DFT results

Crystal & Space group & Case & Theory & Free-to-bound emission linewidth at 300 K (hole capture in charge state -2) [eV] \\
\hline
monoclinic Rb3Ac2BiS6 & C2/m, no. 12 & nickel atom occupying a bismuth lattice site & r²SCAN+rVV10 with HSE06 band edges & 0.46 \\